Simulation summary

Compound, Symmetry, Method, Result
LiLa₂V₃O₆(CO₃)₂, P1̄, HSE06, theoretical minimum direct band gap 2.16 eV
CaSnP₂, I4̄2d, HSE06, theoretical minimum direct band gap 2.04 eV
CaTiP₂O₆, P2₁, r²SCAN+U, theoretical minimum direct band gap 1.20 eV
Mg₆Sb₃As, P3m1, HSE06+D3, theoretical minimum direct band gap 1.29 eV; D_calc 4.17 g/cm³; energy relative to competing phases 16 meV atom⁻¹
Al2IrO6, P42/mnm, HSE06, theoretical minimum direct band gap 1.12 eV
Fe₂HfSi, Fm3̄m, HSE06, theoretical minimum direct band gap 2.05 eV; theoretical electronic band gap Eg with SOC included 1.96 eV
FeSn(SeO3)2, P21, r²SCAN+U+rVV10, theoretical minimum direct band gap 2.40 eV
MgBeTe₂, P6₃mc, r²SCAN+rVV10, theoretical minimum direct band gap 1.90 eV
ScMgCCl, P6₃mc, HSE06, theoretical minimum direct band gap 3.30 eV
Ag₃Mn(NO₃)F₆, P1, HSE06, theoretical minimum direct band gap 2.94 eV
Ag₁₁Au₅Te₈, C2, HSE06, theoretical minimum direct band gap 0.65 eV
GeBPO₅, Pna2₁, r²SCAN+rVV10, theoretical minimum direct band gap 4.58 eV
MnAlBO₅, P4/nmm, r²SCAN+U, theoretical minimum direct band gap 1.58 eV
In₆ReO₁₂, R3̄, HSE06, theoretical minimum direct band gap 1.56 eV; D_calc 7.61 g/cm³; energy relative to competing phases 46 meV atom⁻¹
RhHfO₂(BO₃), P1̄, r²SCAN, theoretical minimum direct band gap 1.75 eV
FrAcPo₂, P6₃/mmc, HSE06, theoretical minimum direct band gap 2.37 eV; theoretical electronic band gap Eg with SOC included 1.49 eV